Q: What does r²SCAN give for a Ga atom (bonded to 5 O; 3.70 Å from the defect) at an O vacancy (charge 0; the missing O was bonded to 1 In and 3 Zn; nearest metals In at 1.4 Å, Zn at 1.7 Å, Zn at 2.1 Å, Zn at 2.4 Å and Ga at 3.7 Å) in a-InGaZnO4 (cooling rate 270 K/ps) (remark: not checked against measurements; a learned potential made the glass; with the core hole its sign may differ)?
A: The Ga 1s binding energy shift in the initial-state approximation, relative to the Ga mean in the pristine film is 0.04 eV and the initial-state gallium 1s core-electron binding energy minus that of the same atom without the defect is 0.18 eV.